First-principles data

Calculations on neutral antisite titanium on the zirconium sublattice (TiZr) in TiZrC$_{2}$ (R-3m) (28-atom supercell, elemental reference states) with LAK (remark: doubtful: it includes the strain energy of another functional's geometry) yield a ΔE$_{f}$ of 0.04 eV.

With DFT (PBE), we obtain for the (001) surface of GeSiO4 (P21) (7.1 Å film) an E$_{vac}$ − E$_{CBM}$ of 5.18 eV.

Calculations on the (110) surface of Li4NH (I41/a) (3.4 Å film) with DFT (PBEsol) yield a computed electronic band gap of 1.28 eV.

With DFT (PBE), we obtain for the (010) surface of Hf2TiN3 (Immm) (6.7 Å film) a DOS near E$_{F}$ (about ±0.2 eV) of 0.359 states/eV per atom.